Computed values

* bare Ru(0001), surface Ru atom (bonded to H and 9 Ru; level with the adsorbate-free surface's top heavy atom; one of 2 alike) beside the adsorbed product of the step NH3 → NH2* + H* (NH3 dissociates at a bond to H), coverage 0.99 per nm²: r2SCAN+rVV10 (remark: the product may have lower forms) d(Ru–H) 1.91 Å, smallest bond length d(Ru–Ru) 2.58 Å, longest Ru–Ru bond length 2.76 Å